Calculations on CuNpPO [P4/nmm] with DFT (LDA) yield a density of states within about 0.4 eV of the Fermi level of 1.283 states/eV per atom, a spin polarisation near the Fermi level of 93.26 % and a largest spin moment on one atom of 2.660 μB.